Simulation summary

When cubic AlAs (+2.25% biaxial strain in the (001) plane) is calculated with GW (G0W0@PBE), the calculated electronic band gap is 1.81 eV. Measurements on unstrained AlAs (F-43m) find a band gap of 2.16 eV (298 K).
We ran GFN1-xTB (tight binding) on Mo4S3Se4Te in P3m1 (remark: doubtful: it relaxed to a cell whose proportions differ from the given one's by over 8%) and found that its V/N is 19.1 Å³/atom.
When Ni3Cu3Sn2 in Pmm2 is calculated with DFT-PBEsol (remark: doubtful: it includes the strain energy of another functional's geometry), the formation enthalpy is -0.11 eV per atom.
When LuNi2B2C in I4/mmm (+0.75% uniaxial strain along [110]) is calculated with DFT-PBEsol, the electronic density of states near the Fermi level (within about 0.2 eV) is 0.485 states/eV per atom, the strain energy is 0.555 meV atom⁻¹ and the stress along the uniaxial loading direction (positive for tension) is 2.275 GPa.
We ran HSEsol on Ba2SnTiO6 in Fm-3m and found that its calculated electronic band gap is 4.26 eV.
When Al8P5As3 in Pm is calculated with SevenNet-0+D3(BJ) (machine-learned potential), the min. optical phonon freq. at Γ (imag. as negative) is 86.23 cm⁻¹.
We ran PBE+D3(BJ) on a two-dimensional structure of SnCuO2 (-1.2% uniaxial strain in its plane, at right angles to a shortest lattice vector) and found that its in-plane uniaxial stress (+ tensile, − compressive) is -0.688 N/m.
We ran PET-MAD-S 1.6 (machine-learned potential) on cubic SrTiO3 in Pm-3m and found that its min. optical phonon freq. at Γ (imag. as negative) is -65.71 cm⁻¹.